Simulation summary

With HSE06, we obtain for Mo2O11Ta2 (space group R-3m) a calculated smallest direct band-gap energy Eg,dir of 4.06 eV and a calculated band gap with SOC of 3.94 eV.
With HSE06, we obtain for LiMoO6V (space group C2/m) a calculated smallest direct band-gap energy Eg,dir of 4.15 eV and a calculated band gap with SOC of 4.13 eV.
Calculations on CuMg3AlS5 (space group R3m) with HSE06 yield a calculated smallest direct band-gap energy Eg,dir of 1.28 eV.
With HSE06, we obtain for ZnZrF6 (space group R-3) a calculated smallest direct band-gap energy Eg,dir of 8.66 eV.